Computed values

Al0.3125Ga0.6875Sb/Al0.1875Ga0.8125Sb on InAs(001) was studied in HSE06 with spin–orbit coupling, where its conduction band offset Ec(Al0.1875Ga0.8125Sb) − Ec(Al0.3125Ga0.6875Sb) equals -0.130 eV, its valence band offset Ev(Al0.3125Ga0.6875Sb) − Ev(Al0.1875Ga0.8125Sb) equals -0.055 eV, its calculated energy gap of Al0.3125Ga0.6875Sb equals 0.996 eV and its calculated energy gap of Al0.1875Ga0.8125Sb equals 0.810 eV. Within HSE06 with spin–orbit coupling, In0.1875Al0.8125As0.3125Sb0.6875/InGaAs (50% In) on In0.75Ga0.25As(001) is found to have a conduction band offset Ec(In0.5Ga0.5As) − Ec(In0.1875Al0.8125As0.3125Sb0.6875) of -1.088 eV, a valence band offset Ev(In0.1875Al0.8125As0.3125Sb0.6875) − Ev(In0.5Ga0.5As) of 0.160 eV, a calculated energy gap of In0.1875Al0.8125As0.3125Sb0.6875 of 1.396 eV and a calculated energy gap of In0.5Ga0.5As of 0.468 eV.